DFT-r2SCAN run on Cu₂In₂Se₃S (C2, No. 5), (110) face, outermost layer Cu, subsurface Se, from the bulk band edges finished: ionization energy = 5.0 eV
r²SCAN with HSE06 band edges run on rhombohedral Ca₃SiO₅, substitutional lithium on the calcium site, at (0.18, 0.82, 0.55) on the 9b Wyckoff position (remark: further charges may be stable; The perfect crystal gains by a distortion that a defect or a carrier set off in another calculation, so it is probably unstable at 0 K, and these numbers are for the undistorted form) finished: transition level above valence band (0/-1) = 1.44 eV, transition level below conduction band (0/-1) = 3.39 eV
DFT-r2SCAN run on Pb0.5Ti0.5O2 (P42/mnm), random alloy finished: mean nearest neighbour distances (Pb–O) = 2.16 Å, mean nearest neighbour distances (Ti–O) = 2.00 Å
r²SCAN+rVV10 with HSE06 band edges run on Cd₃Te₂Se (Cc, No. 9), substitutional indium on the cadmium site, Wyck. 4a, frac. coords. 0.0 0.24 0.52, most defect-favoring growth limit finished: formation energy with Fermi level at valence band top (charge +1) = -0.89 eV, formation energy with Fermi level at valence band top (charge 0) = 0.56 eV, formation energy with Fermi level at valence band top (charge -1) = 2.81 eV
DFT-r2SCAN run on zinc-blende GaP (F-43m, No. 216), (100) face, outermost layer a half layer of Ga, subsurface P finished: outer atoms move out from slab middle (Ga) = -1.06 Å
DFT-r2SCAN run on Ag₂HgSiSe₂S₂ (C2, No. 5), (100) face, outermost layer a half layer of Ag, subsurface Se, from the bulk band edges finished: electron affinity = 4.5 eV
DFT-r2SCAN run on chalcopyrite InGaP₂ (I-42d, No. 122), excess electron self-trapped as a small polaron (remark: no self-trapped carrier was found) finished: trapping energy = 0.00 eV
DFT-r2SCAN run on BiCrO₄F (C2/m, No. 12), (110) face, outermost layer a half layer of O, subsurface a half layer of O and Cr finished: surface energy = 0.5 J/m²
r²SCAN with HSE06 band edges run on half-Heusler YPtSb, hydrogen at an interstitial site finished: transition level above valence band (+1/-1) = 0.21 eV, transition level below conduction band (+1/-1) = 0.58 eV
DFT-r2SCAN run on YbAu₄ (I4/m, No. 87), (121) face, outermost layer YbAu₄, subsurface YbAu₄ finished: tensile surface stress averaged over directions = 1.9 N/m
r²SCAN+rVV10 with HSE06 band edges run on BaMg2Sb2 (P-3m1), Ba on Mg's site, in the growth that favours it most finished: formation energy with Fermi level at valence band top (charge 0) = 1.62 eV
DFT-r2SCAN run on MoAl12 (Im-3), (110) surface, ending in half a plane of Al over 2 Al and 2 Al finished: outer atoms move out from slab middle (Al) = -0.43 Å